| Crystal | Case | Theory | Remark | Electronic energy difference E(quintet) − E(triplet) [eV] |
|---|---|---|---|---|
| gaseous MnCp(CO)(NCMe) | name: (acetonitrile)(carbonyl)(cyclopentadienyl)manganese | B2GP-PLYP-D3(BJ)//ωB97X-D3(BJ) | a ground state's spin is unsure; spin-contaminated | 0.33 |